| Compound | System | Functional | Remark | Shortest distance from the molecule's Mo to an inhibitor's H [Å] | Height of the precursor's Mo above the undisturbed layer's top heavy atom [Å] | Net Bader charge of the adsorbed molecule [e] |
|---|---|---|---|---|---|---|
| bare Co(0001) | MoO2Cl2 adsorbed on a full inhibitor layer of acetic acid (bound by AcOH → C2H3O2* + ½ H2; 6.8 per nm²), 1.47 nm² cell | r2SCAN+rVV10 | the adsorbed precursor is ionized, so this holds only at about one per cell | 3.09 | 3.0 | -0.48 |
| clean Mo(110) | MoO2Cl2 adsorbed on a full inhibitor layer of trimethoxy(propyl)silane (bound by Si(nPr)(OMe)3 → SiC5H13O2* + CH2O* + ½ H2; 2.0 per nm²), slab cell with a surface area of 1.54 nm² | r2SCAN+rVV10 | it binds more strongly between the inhibitors; the adsorbed precursor is ionized, so this holds only at about one per cell | 3.06 | 0.1 | -0.60 |
| amorphous Al₂O₃ with 7.2 OH/nm² | MoO2Br2 adsorbed on a full inhibitor layer of aniline (bound by aniline + OH* → C6H6N* + H2O; 4.5 per nm²), slab cell with a surface area of 1.11 nm² | r2SCAN+rVV10 | one patch of a glass that a learned potential made; the slab has a lower form | 3.21 | 2.5 | -0.03 |
| clean TiN(100) surface | tricarbonyl(cycloheptatriene)molybdenum adsorbed on a full inhibitor layer of acetic acid (bound by AcOH → C2H3O2* + ½ H2; 5.6 per nm²), slab cell with a surface area of 1.78 nm² | r2SCAN+rVV10 | - | 3.20 | 3.0 | 0.00 |